DFT results

crystal	system	functional	remark	result
EtSH adsorbed on TiN(111), with a full layer of F in the places of the next N	molecularly adsorbed at 1.08 per nm²	r2SCAN+rVV10	an idealized termination	smallest interatomic distance between non-bonded adsorbate H and surface F atoms 2.49 Å
CH₃CH(CH₃)OH* → CH₃C(CH₃)OH* + H* on Ru(0001) already carrying 4.9 × 10¹⁴ C₂H₅/cm²	A = 1.02 nm²	rev-vdW-DF2	this method missed its lab check on clean surfaces' barriers; the layer has a lower arrangement that the search missed; the search may have missed a lower arrangement of the layer	transition-state energy relative to the adsorbed reactant 1.42 eV; transition-state energy relative to the gas-phase reactant 0.83 eV; difference in gas-referenced transition-state energy between the covered and clean surfaces (covered − clean) 0.93 eV